vacant O site with H introduced at the defect near the boundary between SiO$_2$ and (001)-oriented Si, 0.3 Å into the Si from interface 1
functional: HISS
remark: one site in one model; its depth differs with its charge; the same calculation in HSE06 missed its lab check
transition level above valence band of Si (+1/0): 0.86 eV
transition level above valence band of Si (0/-1): 1.36 eV

interstitial H near the interface of HfO2/SiO2 on Si(001), 2.0 Å into the amorphous HfO2 from interface 3, the second interface of SiO2 with HfO2, bonded to 1 O at charge +1, bonded to 2 Hf at charge -1
functional: HSE06 hybrid DFT
remark: one site in one model; its depth differs with its charge; this method missed its lab check
transition level above valence band of Si (+1/-1): 0.41 eV
transition level below conduction band of Si (+1/-1): 0.71 eV
transition level above valence band of amorphous HfO2 (+1/-1): 3.63 eV
transition level below conduction band of amorphous HfO2 (+1/-1): 1.92 eV
transition level above valence band of amorphous SiO2 (+1/-1): 4.27 eV
transition level below conduction band of amorphous SiO2 (+1/-1): 3.20 eV